Relaxed structures from a DFT study of interstitial O near the interface of SiO2 on Si(001) (model 2)

They can include metastable forms and reference structures, such as a clean host or a free molecule. Learned potentials proposed many of the starting structures, and made any amorphous part.

A periodic cell (H6O85Si167), relaxed in HSE06:
258
Lattice="12.1738 0 0 0 12.1738 0 0.0833 -0.0539 29.9199" pbc="T T T"
H 12.091 8.152 0.071
Si 9.044 6.943 0.238
Si 7.027 10.742 0.552
Si 4.099 5.245 0.685
O 7.828 7.922 0.692
Si 0.926 0.402 0.837
O 8.59 5.568 0.955
Si 10.049 3.004 1.11
O 3.871 6.792 1.085
Si 11.139 7.745 1.116
H 3.52 1.221 1.158
Si 4.906 1.75 1.243
Si 0.008 4.096 1.238
O 2.036 11.424 1.168
Si 10.907 11.636 1.284
O 2.974 9.094 1.903
Si 7.302 8.842 1.959
Si 6.145 0.044 2.226
Si 1.121 2.333 2.307
Si 8.725 4.581 2.252
Si 4.731 3.751 2.382
Si 3.531 7.648 2.431
Si 9.915 1.144 2.498
Si 12.037 6.062 2.486
Si 10.984 9.647 2.485
Si 2.505 10.557 2.47
Si 6.728 4.264 3.547
Si 5.577 8.002 3.52
Si 7.922 0.655 3.647
Si 9.02 9.184 3.631
Si 4.347 11.49 3.623
Si 2.947 2.999 3.685
Si 1.784 6.672 3.714
Si 10.259 5.447 3.837
Si 0.628 10.214 3.841
Si 11.64 1.808 3.885
Si 6.117 6.121 4.899
Si 3.669 1.157 4.979
Si 7.296 2.47 4.997
Si 9.621 7.341 5.047
Si 4.927 9.711 5.026
Si 8.481 10.988 5.025
Si 2.38 4.832 5.054
Si 0.039 12.1 5.134
Si 10.961 3.647 5.168
Si 1.211 8.422 5.178
Si 4.28 5.473 6.307
Si 1.885 0.557 6.418
Si 5.477 1.822 6.353
Si 9.098 3.025 6.428
Si 7.839 6.699 6.404
Si 11.484 7.871 6.427
Si 3.094 9.088 6.407
Si 6.692 10.356 6.408
Si 10.325 11.53 6.404
Si 0.608 4.265 6.489
Si 6.086 0.006 7.74
Si 4.872 3.653 7.713
Si 3.67 7.263 7.743
Si 9.724 1.183 7.757
Si 1.24 2.393 7.768
Si 8.483 4.868 7.757
Si 12.129 6.082 7.818
Si 7.26 8.525 7.764
Si 10.919 9.707 7.769
Si 2.474 10.914 7.773
Si 7.911 0.575 9.111
Si 11.568 1.772 9.105
Si 3.06 3.028 9.107
Si 6.676 4.245 9.121
Si 10.297 5.458 9.143
Si 1.824 6.706 9.115
Si 5.451 7.91 9.13
Si 9.087 9.115 9.113
Si 0.606 10.303 9.088
Si 4.284 11.566 9.12
Si 10.914 3.595 10.446
Si 2.437 4.864 10.443
Si 3.662 1.2 10.487
Si 7.277 2.384 10.457
Si 6.087 6.094 10.471
Si 9.7 7.314 10.473
Si 1.224 8.526 10.5
Si 4.859 9.749 10.488
Si 8.513 10.935 10.488
Si 12.168 12.102 10.461
Si 0.583 4.239 11.745
Si 1.831 0.505 11.807
Si 9.095 2.96 11.813
Si 4.265 5.472 11.808
Si 7.895 6.726 11.848
Si 11.521 7.944 11.818
Si 6.682 10.361 11.839
Si 5.48 1.801 11.866
Si 3.044 9.169 11.871
Si 10.356 11.501 11.852
Si 1.172 2.364 13.024
Si 8.466 4.82 13.096
Si 12.093 6.067 13.068
Si 3.701 7.319 13.144
Si 9.685 1.125 13.197
Si 4.893 3.663 13.18
Si 7.343 8.596 13.216
Si 6.022 12.128 13.249
Si 10.998 9.732 13.3
Si 2.428 10.939 13.335
Si 2.995 2.923 14.338
Si 1.752 6.763 14.314
Si 11.573 1.779 14.423
Si 10.274 5.414 14.422
Si 5.527 7.941 14.531
Si 7.851 0.513 14.59
Si 6.717 4.299 14.569
Si 9.153 9.19 14.662
Si 4.261 11.517 14.737
Si 0.615 10.345 14.766
Si 2.34 4.841 15.433
Si 7.373 2.439 15.843
Si 10.93 3.58 15.751
Si 9.518 7.156 15.802
Si 3.639 1.309 15.922
Si 6.502 6.269 15.9
Si 12.153 0.155 16.003
O 3.829 5.21 16.029
Si 1.217 8.346 15.975
Si 4.873 9.595 16.093
Si 8.493 10.982 16.14
O 8.022 6.72 16.433
Si 0.566 4.457 16.908
Si 11.546 7.303 17.102
Si 10.102 0.274 17.225
Si 5.532 2.007 17.183
Si 9.32 2.591 17.166
Si 4.509 6.15 17.211
Si 1.793 0.949 17.329
Si 3.279 8.254 17.303
Si 6.757 9.954 17.525
O 12.143 5.852 17.554
O 5.33 3.324 18.117
O 5.936 0.818 18.203
H 2.17 12.003 18.226
Si 1.49 3.051 18.488
O 11.323 8.05 18.516
O 9.113 3.367 18.622
Si 4.351 4.429 18.776
O 3.022 8.539 18.91
O 2.907 3.715 18.967
Si 6.008 11.598 18.996
O 9.942 10.155 19.149
Si 7.27 8.389 19.346
O 8.826 7.864 19.443
Si 10.501 11.653 19.38
O 6.246 7.108 19.502
Si 10.25 8.633 19.543
O 4.542 11.324 19.636
O 0.55 2.997 19.805
O 12.069 11.7 19.837
Si 8.922 3.214 20.227
O 4.926 4.887 20.217
O 7.07 11.721 20.216
O 7.916 1.989 20.514
Si 2.955 8.318 20.514
O 9.65 0.06 20.63
H 7.023 9.211 20.552
Si 5.409 6.356 20.698
O 2.34 0.001 20.791
O 10.354 2.889 20.892
O 1.457 7.892 20.943
Si 8.127 0.467 21.005
O 8.281 4.501 20.983
O 4.087 7.25 21.004
O 10.989 8.644 20.968
Si 3.663 11.249 20.983
Si 11.929 2.775 21.181
O 3.254 9.717 21.246
Si 0.761 12.109 21.155
O 0.202 1.329 21.737
Si 12.212 7.903 21.724
O 11.727 6.371 21.832
O 6.382 6.038 21.959
O 4.553 11.72 22.235
O 0.111 3.85 22.313
Si 7.384 4.799 22.314
O 0.63 10.993 22.286
H 7.936 0.319 22.449
O 6.603 3.442 22.751
Si 12.022 5.285 22.975
O 0.135 8.641 23.171
O 8.292 5.212 23.592
Si 12.231 10.214 23.558
O 5.002 1.574 23.738
O 1.172 5.773 23.734
Si 4.619 0.013 23.773
O 10.72 10.739 23.808
Si 6.133 2.655 24.087
O 10.842 5.307 24.06
O 3.173 11.933 24.448
Si 9.451 4.791 24.646
O 5.733 11.393 24.615
O 7.356 1.878 24.822
O 9.582 3.181 24.774
O 8.218 10.632 24.792
O 0.989 10.507 24.853
O 3.243 5.22 25.042
O 5.613 6.352 24.966
O 6.334 8.875 24.97
Si 9.735 11.093 25.04
O 5.487 3.742 25.079
O 9.669 0.535 25.233
Si 1.66 5.4 25.212
Si 6.735 10.389 25.359
Si 8.849 1.916 25.456
Si 4.753 5.095 25.509
Si 2.397 10.991 25.497
O 0.985 3.977 25.636
Si 6.047 7.598 25.895
O 3.312 9.72 25.897
O 9.2 5.465 26.099
O 1.275 6.617 26.211
O 10.316 10.186 26.241
O 2.906 2.446 26.593
O 7.368 7.237 26.748
Si 1.376 2.91 26.796
O 0.446 1.561 26.85
O 4.846 7.907 26.928
O 2.137 11.762 26.888
O 8.765 2.206 27.039
O 6.662 10.547 26.986
O 4.749 5.151 27.123
H 3.619 2.645 27.205
Si 8.272 6.022 27.301
Si 3.728 8.998 27.292
O 12.02 8.505 27.512
Si 1.09 7.431 27.599
Si 11.13 9.875 27.589
Si 0.899 0.231 27.691
O 7.307 4.807 27.788
O 2.425 8.296 27.932
O 12.007 11.208 27.871
O 5.428 2.911 28.105
O 1.141 3.698 28.17
Si 5.773 4.5 28.17
O 5.489 0.285 28.29
O 4.423 10.041 28.33
Si 5.83 10.863 28.368
O 9.287 0.149 28.529
Si 8.868 1.71 28.556
O 9.137 6.589 28.55
O 0.918 6.284 28.746
O 10.007 9.787 28.776
Si 5.853 1.663 29.061
O 1.268 0.731 29.188
O 7.446 1.799 29.31
Si 1.299 4.795 29.32
O 9.857 2.646 29.423
O 5.475 5.118 29.622
Si 9.394 11.087 29.606
O 2.862 4.73 29.789

A periodic cell (H6O85Si167, charge +1, net moment 1 μB), relaxed in HSE06:
258
Lattice="12.1738 0 0 0 12.1738 0 0.0833 -0.0539 29.9199" pbc="T T T"
H 12.099 8.146 0.08
Si 9.044 6.931 0.235
Si 7.022 10.736 0.544
Si 4.101 5.239 0.682
O 7.832 7.912 0.699
Si 0.926 0.394 0.835
O 8.592 5.559 0.958
Si 10.052 2.994 1.11
O 3.875 6.785 1.095
Si 11.139 7.735 1.115
H 3.519 1.213 1.164
Si 4.907 1.741 1.238
Si 0.011 4.087 1.233
O 2.033 11.414 1.179
Si 10.904 11.627 1.284
O 2.969 9.084 1.919
Si 7.3 8.838 1.953
Si 6.145 0.035 2.222
Si 1.122 2.324 2.306
Si 8.726 4.571 2.252
Si 4.732 3.742 2.379
Si 3.532 7.639 2.436
Si 9.914 1.133 2.501
Si 12.037 6.051 2.484
Si 10.98 9.635 2.484
Si 2.503 10.55 2.477
Si 6.727 4.254 3.546
Si 5.58 7.994 3.528
Si 7.921 0.646 3.648
Si 9.015 9.177 3.637
Si 4.351 11.484 3.626
Si 2.949 2.989 3.682
Si 1.778 6.657 3.719
Si 10.259 5.437 3.839
Si 0.618 10.206 3.848
Si 11.64 1.802 3.885
Si 6.12 6.111 4.899
Si 3.671 1.149 4.98
Si 7.296 2.461 4.998
Si 9.622 7.331 5.045
Si 4.927 9.702 5.027
Si 8.478 10.979 5.029
Si 2.385 4.818 5.055
Si 0.035 12.09 5.138
Si 10.965 3.638 5.171
Si 1.212 8.41 5.178
Si 4.279 5.466 6.309
Si 1.886 0.554 6.418
Si 5.477 1.816 6.356
Si 9.096 3.02 6.428
Si 7.836 6.692 6.409
Si 11.478 7.866 6.43
Si 3.09 9.083 6.412
Si 6.691 10.352 6.415
Si 10.323 11.525 6.411
Si 0.609 4.26 6.49
Si 6.083 -0.001 7.747
Si 4.875 3.647 7.713
Si 3.67 7.254 7.745
Si 9.724 1.179 7.76
Si 1.244 2.386 7.77
Si 8.487 4.862 7.757
Si 12.135 6.076 7.817
Si 7.259 8.517 7.767
Si 10.919 9.699 7.772
Si 2.471 10.906 7.776
Si 7.91 0.575 9.114
Si 11.569 1.773 9.103
Si 3.061 3.028 9.107
Si 6.673 4.244 9.121
Si 10.295 5.459 9.142
Si 1.82 6.707 9.117
Si 5.443 7.909 9.134
Si 9.082 9.114 9.119
Si 0.604 10.305 9.092
Si 4.28 11.566 9.124
Si 10.919 3.594 10.443
Si 2.439 4.862 10.442
Si 3.662 1.199 10.489
Si 7.278 2.386 10.456
Si 6.09 6.092 10.47
Si 9.703 7.31 10.476
Si 1.222 8.522 10.504
Si 4.855 9.743 10.495
Si 8.512 10.933 10.491
Si 12.166 12.101 10.461
Si 0.581 4.245 11.743
Si 1.829 0.511 11.806
Si 9.095 2.965 11.81
Si 4.259 5.477 11.809
Si 7.889 6.731 11.849
Si 11.518 7.953 11.82
Si 6.678 10.366 11.841
Si 5.48 1.805 11.866
Si 3.034 9.174 11.878
Si 10.356 11.507 11.852
Si 1.172 2.368 13.022
Si 8.468 4.824 13.093
Si 12.092 6.071 13.067
Si 9.686 1.129 13.194
Si 4.898 3.669 13.177
Si 3.704 7.319 13.151
Si 7.345 8.599 13.219
Si 6.023 12.133 13.25
Si 10.997 9.738 13.304
Si 2.425 10.945 13.339
Si 2.994 2.931 14.337
Si 1.742 6.779 14.315
Si 11.572 1.788 14.423
Si 10.271 5.423 14.419
Si 5.524 7.954 14.534
Si 7.853 0.521 14.59
Si 6.714 4.309 14.57
Si 9.152 9.201 14.665
Si 4.262 11.525 14.735
Si 0.611 10.358 14.769
Si 2.346 4.851 15.427
Si 10.931 3.591 15.745
Si 7.378 2.449 15.839
Si 9.519 7.165 15.802
Si 3.64 1.315 15.921
Si 6.503 6.278 15.903
Si 12.15 0.165 16.006
O 3.834 5.237 16.009
Si 1.216 8.359 15.98
Si 4.875 9.607 16.097
Si 8.492 10.991 16.145
O 8.023 6.726 16.428
Si 0.568 4.465 16.905
Si 11.543 7.312 17.106
Si 10.102 0.282 17.232
Si 5.536 2.014 17.183
Si 9.321 2.601 17.169
Si 4.506 6.161 17.212
Si 1.794 0.956 17.329
Si 3.28 8.266 17.308
O 12.147 5.861 17.545
Si 6.757 9.962 17.531
O 5.332 3.338 18.104
O 5.942 0.825 18.198
H 2.176 12.01 18.223
Si 1.491 3.057 18.49
O 11.318 8.054 18.518
O 9.11 3.381 18.618
Si 4.353 4.436 18.775
O 3.021 8.547 18.909
O 2.91 3.718 18.959
Si 6.007 11.608 19
O 9.942 10.16 19.143
O 8.823 7.871 19.444
Si 7.268 8.392 19.354
Si 10.5 11.656 19.389
O 6.243 7.112 19.499
Si 10.247 8.64 19.549
O 4.539 11.336 19.631
O 0.545 3.006 19.797
O 12.069 11.705 19.836
Si 8.92 3.222 20.226
O 4.926 4.894 20.213
O 7.07 11.727 20.215
O 7.916 1.993 20.5
Si 2.954 8.325 20.517
O 9.647 0.062 20.635
H 7.016 9.218 20.555
Si 5.408 6.361 20.701
O 2.338 0.007 20.785
O 10.352 2.892 20.883
O 1.454 7.9 20.939
Si 8.125 0.476 21.007
O 8.278 4.506 20.982
O 4.084 7.254 21.001
O 10.989 8.653 20.969
Si 3.663 11.258 20.983
Si 11.927 2.782 21.178
O 3.257 9.724 21.243
Si 0.762 12.114 21.156
O 0.202 1.337 21.73
Si 12.212 7.91 21.726
O 11.726 6.378 21.831
O 6.381 6.042 21.959
O 4.553 11.728 22.233
O 0.108 3.858 22.307
Si 7.383 4.803 22.317
O 0.632 11 22.287
H 7.93 0.335 22.45
O 6.602 3.445 22.752
Si 12.021 5.291 22.973
O 0.138 8.646 23.171
O 8.294 5.215 23.592
Si 12.233 10.219 23.559
O 5.003 1.576 23.741
O 1.174 5.773 23.732
Si 4.62 0.016 23.773
O 10.721 10.741 23.807
Si 6.134 2.656 24.089
O 10.843 5.31 24.059
O 3.174 11.933 24.448
Si 9.453 4.792 24.645
O 5.733 11.392 24.611
O 7.359 1.878 24.821
O 9.584 3.181 24.773
O 8.219 10.633 24.791
O 0.988 10.51 24.855
O 3.243 5.216 25.043
O 5.614 6.351 24.965
O 6.337 8.873 24.967
Si 9.737 11.094 25.039
O 5.492 3.741 25.085
O 9.672 0.536 25.235
Si 1.66 5.395 25.209
Si 6.736 10.387 25.353
Si 8.852 1.917 25.454
Si 4.753 5.094 25.509
Si 2.398 10.991 25.496
O 0.985 3.971 25.632
Si 6.049 7.597 25.893
O 3.312 9.718 25.894
O 9.202 5.463 26.099
O 1.273 6.609 26.213
O 10.318 10.186 26.241
O 2.904 2.434 26.592
O 7.369 7.236 26.75
Si 1.376 2.905 26.791
O 0.444 1.556 26.854
O 4.849 7.906 26.927
O 2.139 11.757 26.891
O 8.767 2.205 27.04
O 6.661 10.546 26.983
O 4.748 5.152 27.124
H 3.621 2.647 27.194
Si 8.272 6.019 27.297
Si 3.727 8.994 27.287
O 12.02 8.5 27.515
Si 1.091 7.427 27.596
Si 11.132 9.871 27.586
Si 0.9 0.225 27.69
O 7.309 4.804 27.79
O 2.425 8.29 27.93
O 12.008 11.203 27.879
O 5.427 2.91 28.107
O 1.143 3.694 28.167
Si 5.773 4.5 28.167
O 5.486 0.282 28.289
O 4.419 10.037 28.33
Si 5.824 10.86 28.358
O 9.285 0.143 28.531
Si 8.867 1.705 28.553
O 9.136 6.583 28.551
O 0.918 6.283 28.75
O 10.009 9.78 28.777
Si 5.854 1.661 29.055
O 1.269 0.723 29.191
O 7.446 1.794 29.311
Si 1.301 4.792 29.313
O 9.857 2.635 29.427
O 5.477 5.114 29.624
Si 9.393 11.078 29.6
O 2.86 4.726 29.796
